PBEsol run on Zn₂Si₂PAs₃ (#5) (remark: doubtful) finished: mean high-frequency relative permittivity = 12.38, polarization-averaged long-wavelength refractive index = 3.518
LDA run on RbKCaPbO₄ (#10) (remark: doubtful) finished: mean high-frequency relative permittivity = 4.314, polarization-averaged long-wavelength refractive index = 2.077
PBEsol run on LuLiO₂ (#194) finished: mean high-frequency relative permittivity = 3.609, polarization-averaged long-wavelength refractive index = 1.900, Δn (ne − no) = -0.263
r²SCAN run on calcium trisulfide (#41), same cell size and shape as SrS₃ (remark: doubtful) finished: mean high-frequency relative permittivity = 4.896, polarization-averaged long-wavelength refractive index = 2.213
PBEsol run on Au2CaGeSe2Te2 (C2) (remark: doubtful) finished: mean high-frequency relative permittivity = 11.52, polarization-averaged long-wavelength refractive index = 3.394
PBEsol run on LiSrAs (#187) (remark: doubtful) finished: mean high-frequency relative permittivity = 9.673, polarization-averaged long-wavelength refractive index = 3.110
AK13 run on wolframite-type scandium orthoniobate, +2% uniaxial deformation along [001], cell otherwise fixed finished: mean high-frequency relative permittivity = 5.047, polarization-averaged long-wavelength refractive index = 2.247
PBEsol run on Cs₂Rb₂BeAsP (#160), (0001) plane strained biaxially by +2.25%, remaining dimensions unchanged (remark: doubtful) finished: mean high-frequency relative permittivity = 4.906, polarization-averaged long-wavelength refractive index = 2.215
r²SCAN+D3(BJ) run on MgCdZn2S4 (I-42m) finished: mean high-frequency relative permittivity = 4.973, polarization-averaged long-wavelength refractive index = 2.230, Δn (ne − no) = -0.005
PBEsol run on CaZn4Se4Te (Imm2), +1.5% shear strain between [100] and [010] (remark: doubtful) finished: mean high-frequency relative permittivity = 7.077, polarization-averaged long-wavelength refractive index = 2.660
LDA run on GaAlSe₂ (#187) (remark: doubtful) finished: mean high-frequency relative permittivity = 7.583, polarization-averaged long-wavelength refractive index = 2.754
PBEsol run on Ba4SiGeTe4Se4 (Pm) (remark: doubtful) finished: mean high-frequency relative permittivity = 8.365, polarization-averaged long-wavelength refractive index = 2.892
r²SCAN+D3(BJ) run on La₄Se₃SCl₄ (#6), biaxial ε∥ = +1.2%, (001) plane finished: mean high-frequency relative permittivity = 6.098, polarization-averaged long-wavelength refractive index = 2.470
PBEsol run on Rb₂PtSe₂ (#71) finished: mean high-frequency relative permittivity = 6.100, polarization-averaged long-wavelength refractive index = 2.470
PBEsol run on Ga₃AlP₂As₂ (#156), +2.4% axial strain in the [11̄00] direction (remark: doubtful) finished: mean high-frequency relative permittivity = 11.12, polarization-averaged long-wavelength refractive index = 3.335
PBEsol run on MgInGaHfO₆ (#146) finished: mean high-frequency relative permittivity = 4.438, polarization-averaged long-wavelength refractive index = 2.107, Δn (ne − no) = -0.054
PBEsol run on MgY₄Se₇ (#8), +1% axial strain in the [010] direction (remark: doubtful) finished: mean high-frequency relative permittivity = 8.594, polarization-averaged long-wavelength refractive index = 2.932
r²SCAN+D3(BJ) run on Ba₃Mg₃Sb₂AsH₃ (#146) finished: mean high-frequency relative permittivity = 7.583, polarization-averaged long-wavelength refractive index = 2.754, Δn (ne − no) = -0.140
r²SCAN run on Mg₂CdZnSe₃S (#8) finished: mean high-frequency relative permittivity = 5.057, polarization-averaged long-wavelength refractive index = 2.249
AK13 run on Rb₂AuAs (#63) finished: mean high-frequency relative permittivity = 4.909, polarization-averaged long-wavelength refractive index = 2.216
r²SCAN+D4 run on CsAuZnSe₂ (#67) finished: mean high-frequency relative permittivity = 5.322, polarization-averaged long-wavelength refractive index = 2.307
AK13 run on CsLiGeF₆ (#149) finished: mean high-frequency relative permittivity = 1.823, polarization-averaged long-wavelength refractive index = 1.350, Δn (ne − no) = 0.011
PBEsol run on CaPbTe2 (Cmmm) (remark: doubtful) finished: mean high-frequency relative permittivity = 16.41, polarization-averaged long-wavelength refractive index = 4.051
r²SCAN+D3(BJ) run on Cs2NaAlBr5F (I4mm) finished: mean high-frequency relative permittivity = 2.991, polarization-averaged long-wavelength refractive index = 1.730, Δn (ne − no) = -0.038